DFT results

monoclinic HfO2 in P21/c, Ag on Hf's site, charge 0, spin 1/2, about C1 symmetry, nucleus: O with 2 Hf at 2.07 to 2.10 Å and 1 O at 2.36 Å, with the most spin | DFT-HSE06 | net p spin on the atom (in its PAW sphere): 0.637 electrons
GaN, pair made of a substitutional fluorine impurity at the nitrogen site and a substitutional calcium impurity at the gallium site (F_N–Ca_Ga), charge 0, spin 1/2, about C1 symmetry, nucleus: N with 4 Ga at 1.93 to 1.95 Å, 4.84 Å from the atom with the most spin | DFT-HSE06 (remark: this charge is never the stable one) | net p spin on the atom (in its PAW sphere): 0.006 electrons
corundum (Al2O3), substitutional osmium impurity at the aluminum site (Os_Al), charge +3, spin 1, about C1 symmetry, nucleus: O with 1 Os at 1.90 Å and 3 Al at 1.91 to 2.10 Å, 1.9 Å from the atom with the most spin | DFT-HSE06 | net p spin on the atom (in its PAW sphere): 0.143 electrons
zircon-type HfO4Si, substitutional titanium impurity at the hafnium site (Ti_Hf), charge +1, spin 1/2, about C1 symmetry, nucleus: O with 1 Si at 1.67 Å and 1 Hf at 2.13 Å, with the most spin | DFT-HSE06 | net p spin on the atom (in its PAW sphere): 0.556 electrons
β-Ga2O3 in C2/m, Ca on Ga's site next to a vacancy of O, charge 0, spin 1/2, on the O site with 3 Ga at a mean 1.91 Å and the Ga site with 6 O at a mean 2.00 Å, about C1 symmetry, nucleus: O with 4 Ga at 1.86 to 2.07 Å, 1.86 Å from the atom with the most spin | DFT-HSE06 (remark: this charge is never the stable one) | net p spin on the atom (in its PAW sphere): 0.034 electrons
HfO4Zr in #7, pair made of a vacant oxygen site and a substitutional tungsten impurity at the hafnium site (Va_O–W_Hf), polar orthorhombic phase, Hf and Zr in alternate (001) planes, charge -1, spin 1/2, on the O site with 1 Hf and 2 Zr at a mean 2.11 Å, about C1 symmetry, nucleus: O with 2 Zr at 2.02 to 2.19 Å and 1 Hf at 2.11 Å, 3.56 Å from the atom with the most spin | DFT-HSE06 (remark: this charge is never the stable one; the ground state is unsure) | net p spin on the atom (in its PAW sphere): 0.007 electrons
rutile O2Ti in #136, substitutional iridium impurity at the titanium site (Ir_Ti), charge 0, spin 1/2, about C2h symmetry, nucleus: O with 2 Ti at 1.95 to 1.97 Å and 1 Ir at 1.98 Å, 1.98 Å from the atom with the most spin, mean of 2 alike | DFT-HSE06 | net p spin on the atom (in its PAW sphere): 0.046 electrons
monoclinic ZrO2 in P21/c, Au on Zr's site, charge +2, spin 1/2, about C1 symmetry, nucleus: O with 1 Au at 2.01 Å and 2 Zr at 2.18 to 2.26 Å, 2.64 Å from the atom with the most spin | DFT-HSE06 | net p spin on the atom (in its PAW sphere): 0.034 electrons
AlN, pair made of interstitial nitrogen and a substitutional scandium impurity at the aluminum site (N_i–Sc_Al), charge 0, spin 1/2, about Cs symmetry, nucleus: N with 1 N at 1.34 Å, 2 Al at 1.81 to 2.03 Å and 1 Sc at 2.08 Å, part of the defect and with the most spin, mean of 2 alike | DFT-HSE06 | net p spin on the atom (in its PAW sphere): 0.276 electrons
cubic O3Y2 in #206, pair made of a vacant yttrium site and a substitutional zirconium impurity at the yttrium site (Va_Y–Zr_Y), charge -1, spin 1/2, on the Y site with 6 O at a mean 2.28 Å and the Y site with 6 O at a mean 2.28 Å, about C1 symmetry, nucleus: O with 3 Y at 2.15 to 2.20 Å, 3.19 Å from the atom with the most spin | DFT-HSE06 (remark: this charge is never the stable one) | net p spin on the atom (in its PAW sphere): 0.021 electrons
low quartz (O2Si), pair made of the sodium interstitial and a substitutional nitrogen impurity at the oxygen site (Na_i–N_O), charge -1, spin 1/2, about C1 symmetry, nucleus: O with 2 Si at 1.60 to 1.66 Å, 1.66 Å from the atom with the most spin | DFT-HSE06 (remark: this charge is never the stable one) | net p spin on the atom (in its PAW sphere): 0.017 electrons
rutile SnO2 in P42/mnm, Ru on Sn's site, charge 0, spin 1, about D2h symmetry, nucleus: O with 1 Ru at 2.01 Å and 2 Sn at 2.07 Å, 2.01 Å from the atom with the most spin, mean of 4 alike | DFT-HSE06 | net p spin on the atom (in its PAW sphere): 0.042 electrons
Si2N2O in Cmc21, Cr on Si's site, charge 0, spin 1, about C1 symmetry, nucleus: N with 2 Si at 1.71 Å and 1 Cr at 1.83 Å, 1.83 Å from the atom with the most spin | DFT-HSE06 | net p spin on the atom (in its PAW sphere): -0.005 electrons
tetragonal SrTiO3 in I4/mcm, Co on Ti's site, charge 0, spin 1/2, about C1 symmetry, nucleus: O with 1 Co at 1.82 Å, 1 Ti at 2.16 Å and 4 Sr at 2.67 to 2.74 Å, 1.82 Å from the atom with the most spin | DFT-HSE06 (remark: some of the distortion may be the host's own) | net p spin on the atom (in its PAW sphere): 0.027 electrons
α-quartz GeO2 in P3121, Y on Ge's site, charge +2, spin 3/2, about C1 symmetry, nucleus: O with 1 Ge at 1.79 Å, with the most spin | DFT-HSE06 (remark: a lower, rearranged state exists; a state with opposed spins is lower; the ground state is unsure) | net p spin on the atom (in its PAW sphere): 0.778 electrons